Calculated properties

Sr2YAuO6 [Fm-3m] by optPBE-vdW (remark: doubtful) -> conduction-band effective mass 0.48 m0